First-principles data

Task: estimate the HSE06 result for amorphous indium gallium zinc oxide (In:Ga:Zn = 2:2:1 in atomic ratio) with interstitial hydrogen (remark: a learned potential made the glass; not checked against measurements; the RPA puts such levels lower in energy).
Answer: standard deviation over sites of the transition level (+1/-1, counting only the hydride at -1) 0.24 eV

Task: estimate the binary-encounter-Bethe (BEB) theory on Hartree-Fock orbitals with an ωB97M-V threshold result for gaseous P(tBu)Cl2 (name: (tert-butyl)dichlorophosphine) (remark: not checked against measurements).
Answer: peak total electron-impact ionization cross section 19.5 Å² and electron energy at the peak of the ionization cross section 72 eV

Task: estimate the r2SCAN+rVV10 result for HCl adsorbed on TiN(111), with a full layer of O in the places of the next N, and H on one O in three (coverage 1.08 per nm², intact) (remark: not checked against measurements; an idealized termination).
Answer: adsorption energy (negative if bound) -0.58 eV

Q: What does optB86b-vdW give for the SnS₂ (top)/GaSe (bottom) bilayer with antiparallel orientation and AbbA BaC stacking (registry given bottom first, anions in caps, strained to a shared lattice constant a) (remark: not checked against measurements)?
A: The valence band maximum relative to the vacuum above is -6.073 eV and the conduction band minimum relative to the vacuum above is -5.502 eV.

Task: estimate the transition-state theory on HSE06-D3(BJ)//r2SCAN+rVV10 result for (1-ethyl-1,4-cyclohexadiene)(ethylbenzene)ruthenium adsorbed on a full inhibitor layer of butylphosphonic acid (bound by BuPO3H2 + OH* → PC4H10O3* + H2O; 3.4 per nm²) on a-SiO₂ slab with 4.1 surface OH per nm² (surface cell area 1.45 nm², p = 10 Pa) (remark: not checked against measurements; one patch of a glass that a learned potential made; the slab has a lower form; with estimated vibrations).
Answer: log10 of the equilibrium fractional coverage by the intact molecule, ignoring reactions (250 °C) -7.8

Q: What does r2SCAN on HSE06 geometries give for a vacancy of N in Si2N2O (Cmc21) (charge 0, spin 1/2, about C1 symmetry, nucleus: Si with 1 O at 1.62 Å and 2 N at 1.72 to 1.74 Å, with the most spin) (remark: a lower, rearranged state exists; the state is in doubt)?
A: The net spin on the atom (in its Voronoi cell) is 0.399 electrons.

Task: estimate the BEEF-vdW on rescaled rev-vdW-DF2 geometries result for the Pt_Mo defect 4.4 Å below the Mo(110) surface (remark: the same calculation in rev-vdW-DF2 missed its lab check on pure metals).
Answer: substitution energy (Pt taken from solid Pt, Mo returned to solid Mo) 0.39 eV

Task: estimate the B2GP-PLYP-D3(BJ)//ωB97X-D3(BJ) result for dissociative electron ionisation of an isolated SbOBr molecule giving neutral SbBr, O⁺ and 2 outgoing electrons (remark: not checked against measurements).
Answer: thermochemical threshold energy at 0 K 18.12 eV

Q: What does HSE06 (relaxed in HSE06) give for amorphous indium gallium zinc oxide (In:Ga:Zn = 3:1:2 in atomic ratio) with interstitial oxygen (site hosting a peroxo group at defect charge 0, one O having Ga and Zn neighbors at 1.92 and 1.98 Å respectively, its partner two Ga at 2.02 and 2.09 Å) (remark: a learned potential made the glass; not checked against measurements, and a related check on crystals missed; one site in one model)?
A: The transition level below conduction band (0/-1) is -0.04 eV, the transition level below conduction band (-1/-2) is 1.30 eV, the transition level above valence band (0/-2) is 1.59 eV, the transition level above valence band (0/-1) is 2.26 eV and the transition level above valence band (-1/-2) is 0.92 eV.

Task: estimate the transition-state theory on ωB97M(2)//PBE0-D3(BJ) result for the gas-phase reaction Ga(OEt)3 → Ga(OH)(OEt)2 + C2H4 (remark: not checked against measurements).
Answer: log10 of the high-pressure rate constant in s⁻¹ (200 °C) -14.6, log10 of the high-pressure rate constant in s⁻¹ (300 °C) -9.5 and log10 of the high-pressure rate constant in s⁻¹ (400 °C) -6.0

Q: What does RPBE + Boltzmann transport with electron-phonon scattering give for hcp Cd (P63/mmc) (remark: the phonons aren't converged)?
A: The phonon-limited resistivity at 295 K (along a) is 15.8 μΩ cm, the phonon-limited resistivity at 295 K (along c) is 29.5 μΩ cm, the phonon-limited resistivity at 295 K (from the conductivity's mean over directions) is 18.7 μΩ cm and the electron mean free path at 295 K, as ρλ over the phonon-limited resistivity is 5.92 nm.

Task: estimate the r2SCAN result for a free-standing wire, 0.49 nm across and running along [110], of IrAl (No. 221) (Al₃Ir₃ per period, 6 atoms in total).
Answer: share of the bulk's bonds lost in the ideal cut (bonds of up to 3.11 Å) 57 % and share of undercoordinated atoms in the ideal cut 100 %

Q: What does harmonic transition-state theory on RPBE//rev-vdW-DF2 give for the elementary step CHNH* → HCN* + H* at the Co/Si-terminated (110) surface of CoSi₂?
A: The log10 of the forward rate constant in s⁻¹ (200 °C) is 0.1, the log10 of the forward rate constant in s⁻¹ (300 °C) is 2.4, the log10 of the forward rate constant in s⁻¹ (400 °C) is 4.1 and the log10 of the backward rate constant in s⁻¹ (300 °C, per site at unit coverages) is 7.7.

Q: What does r2SCAN+rVV10 give for isopropoxodimethylaluminium adsorbed on a full inhibitor layer of acetylacetone (enol) (bound by Hacac → C5H7O2* + ½ H2; 2.5 per nm²) on bare Ru(0001) slab (supercell area of 1.57 nm²) (remark: not checked against measurements)?
A: The molecular adsorption energy (negative if bound) is -1.51 eV.

Task: estimate the r2SCAN+rVV10 with HSE06 band edges result for the Sn_Ge defect in orthorhombic germanium selenide (μi = μi(pure element) for every species) (remark: not checked against measurements).
Answer: formation energy with Fermi level in mid gap -0.48 eV and most stable charge with Fermi level in mid gap 0.00 e

Q: What does r2SCAN+rVV10 give for the ligand transfer F* + NbCl5 → Cl* + NbFCl4, which hands Cl to a top Zn atom (originally bonded to 4 F and 1 O) on fluorinated wurtzite ZnO (101̄0) surface with an F coverage of 11.9 nm⁻² (cell area 1.34 nm²) (remark: not checked against measurements; the surface is metastable, as it has a lower form)?
A: The reaction energy (from the separated reactants to the separated products) is -0.78 eV, the reaction energy (from the separated reactants to the adsorbed products, before desorption) is -1.93 eV and the desorption energy of the gaseous product is 1.15 eV.

Q: What does HISS give for the P_O defect in monoclinic hafnium oxide (oxygen site having 3 hafnium neighbours, mean distance 2.08 Å, excess of spin-up over spin-down worth 0 μB at charge +7 and 1 μB at charge +6) (remark: it has rearranged away from the named sites; one charge is never the lowest (negative U); an unsure charge correction)?
A: The mass-weighted displacement ΔQ between the charge states (+7/+6) is 3.87 amu^½ Å and the largest displacement of an atom between the charge states (+7/+6) is 0.52 Å.

Q: What does transition-state theory on r2SCAN+rVV10 give for the ligand transfer F* + SiCl4 → Cl* + SiFCl3, which hands Cl to a top La atom (originally bonded to 9 F; already with 2 Cl in place of as many F) on LaF₃ surface with (0001) orientation (cell area 1.33 nm²) (remark: this method missed its lab check on barriers; a higher saddle may lie on the way; other bonds change too)?
A: The log10 of the rate of crossing the barrier in s⁻¹ (from the gas at 1 Torr, per free site, 150 °C) is 0.2, the log10 of the rate of crossing the barrier in s⁻¹ (from the gas at 1 Torr, per free site, 250 °C) is 0.3, the log10 of the rate of crossing the barrier in s⁻¹ (from the gas at 1 Torr, per free site, 350 °C) is 0.5, the log10 of the rate constant of crossing the barrier in s⁻¹ (from the adsorbed state, 150 °C) is 4.4, the log10 of the rate constant of crossing the barrier in s⁻¹ (from the adsorbed state, 250 °C) is 5.8 and the log10 of the rate constant of crossing the barrier in s⁻¹ (from the adsorbed state, 350 °C) is 6.8.

Task: estimate the HSE06 result for the Ge_Ba defect in tetragonal barium titanate (μi = μi(pure element) for every species) (remark: the perfect host is probably unstable at 0 K; not checked against measurements).
Answer: formation energy with Fermi level in mid gap 4.59 eV, most stable charge with Fermi level in mid gap 2 e, formation energy with Fermi level at valence band top (charge +2) 1.22 eV, formation energy with Fermi level at valence band top (charge +1) 3.03 eV and formation energy with Fermi level at valence band top (charge 0) 4.86 eV

Task: estimate the HISS result for an O_3≡Si• defect near the SiO₂/Si(001) interface (model 4) (3.8 Å deep in amorphous SiO₂ measured from interface 1, Fermi level at the VBM of Si, H₂ molecules as reservoir) (remark: one site in one model; not checked against measurements).
Answer: formation energy from the H-passivated site (charge +1) 0.63 eV, formation energy from the H-passivated site (charge 0) 2.07 eV and formation energy from the H-passivated site (charge -1) 4.60 eV

Q: What does r2SCAN give for In substituting for Ti in amorphous TiN (arithmetic mean over sites) (remark: not checked against measurements; a learned potential made the glass; some hops end in hardly any well; sites were chosen for an easy hop of the host's atom)?
A: The barrier to hop into a neighbouring Ti vacancy is 0.46 eV and the activation energy of the vacancy hop relative to Ti's own (barrier difference less binding) is -1.05 eV.

Q: What does LDA give for tetragonal (P42/nmc) HfO₂ co-doped with Gd on 12.5% and Ti on 6.25% of the cation sites, with compensating vacancies on 3.12% of the O sites (unstressed, disorder represented by a single Hf₂₆Gd₄Ti₂O₆₂ quasirandom cell) (remark: the same calculation in r2SCAN+rVV10 missed its lab check; the tetragonal cell is distorted, and is tetragonal only on average; nearer to cubic than to tetragonal)?
A: The mean static permittivity (at fixed strain) is 23.5, the lowest principal static permittivity (at fixed strain) is 20.8, the middle principal static permittivity (at fixed strain) is 23.9 and the highest principal static permittivity (at fixed strain) is 25.8.

Q: What does HISS + transition-state theory with a kT/h prefactor give for oxygen vacancy (V_O) close to the interface between amorphous Al₂O₃ and amorphous In₃GaZn₂O₈ (2.1 Å into the amorphous Al2O3 from interface 2, total charge +2, reaction: H in the O vacancy + H on a nearby anion → the vacancy + H2) (remark: one path at one site in one model; the reactants have a lower arrangement; not checked against measurements)?
A: The log10 of the zero-point-corrected forward rate per second (at 125 °C) is 2.8 and the log10 of the zero-point-corrected forward rate per second (at 400 °C) is 7.2.

Q: What does ωB97M-V//ωB97X-D3(BJ) give for the gas-phase dissociation Cr(acac)3⁻ → Cr(acac)2⁻ + acac (acac: acetylacetonato) (remark: not checked against measurements; a ground state's spin is unsure; spin-contaminated)?
A: The dissociation energy at 0 K is 3.57 eV.